Computed values

Crystal  Symmetry  Case  Method  Remark  Density of states N(E) averaged over approximately EF ± 0.4 eV [states/eV per atom]  Degree of spin polarisation around EF [%]  net spin magnetisation per cell [μB]  Largest atomic spin magnetic moment [μB]
Mn3Fe3Ni  R3m  neutral Mn on the Ni site, 28 atoms/cell  PBEsol  doubtful  1.202  12.18  29.51  2.250